compound	space group	system	measured	functional	remark	E_surf [J/m2]
27R-SiC	R3m	(11-23) surface	SiC (phase not stated): mean surface energy = 2.8 J/m² (ceramic)	r²SCAN+rVV10	may be polar	3.54
Pt4Si (112) surface	P4/nmm	-	-	r2SCAN	-	1.72
Al2SeSi (110) surface	I-42d	-	-	r²SCAN+rVV10	-	0.90
Ti5Si2C3	R-3m	(10-11) surface	-	r2SCAN	-	2.33
AsCaNi2Si (102) surface	I4mm	spin-restricted	-	r2SCAN	-	1.15
C14H12N4S2F2	P-1	(001) surface	-	r²SCAN+rVV10	-	0.17
Ag4F5K (310) surface	I4/m	-	-	r²SCAN+rVV10	-	0.44
As4Eu3Pd3Zn (112) surface	Pmmm	-	-	r2SCAN	-	0.70
Co2Fe2Ge (0001) surface	R-3m	-	-	r2SCAN	-	2.15
C6N6O3 (10-11) surface	P63/m	-	-	r²SCAN+D4	-	0.09
TmCoGa3	Pnma	(101) surface	-	r2SCAN	-	1.42
Fe3MnZr2 (10-11) surface	R-3m	-	-	r2SCAN	-	2.27
Ba2ZnMoO6	Fm-3m	(210) surface	-	r2SCAN	-	0.98
CaGa2N4Sn (100) surface	I-42m	-	-	r2SCAN	-	1.39
O5Sc2Ti (100) surface	Cmc21	-	-	r2SCAN	-	0.99
CuMg3O4 (100) surface	I4/mmm	-	-	r2SCAN	-	0.91